DFT results

[PBE0-D3(BJ)] gas-phase reaction Al(iBu)3 + H2O → Al(iBu)2(OH) + isobutane (remark: not checked against measurements; the reactants first form a complex; the barrier from the reactants' complex may be much higher): single-step enthalpy of the transition state relative to separated reactants at 298 K = -18.7 kJ mol⁻¹, ΔS‡ (298 K, 1 bar), one step, relative to separated reactants = -144 J/(mol K)
[transition-state theory on optB88-vdW//r2SCAN+rVV10] pristine TiN(100), reaction Ru(chd)(CO)3 → C9H7O3Ru* + H* (by C-H scission, on the surface's metal atoms; Ru(chd)(CO)3 = tricarbonyl(1,3-cyclohexadiene)ruthenium), at a gas pressure of 10 Pa, in a 1.16 nm² simulation cell (remark: r2SCAN+rVV10 missed its lab check on sticking probabilities; a higher saddle may lie on the way; assumes that the H is carried off): log10(r_net / s⁻¹) per site at 150 °C, competing reactions neglected = 1.3, log10(r_net / s⁻¹) per site at 250 °C, competing reactions neglected = 0.7, log10(r_net / s⁻¹) per site at 350 °C, competing reactions neglected = 0.3, log10(r_net / s⁻¹) per site at 450 °C, competing reactions neglected = 0.1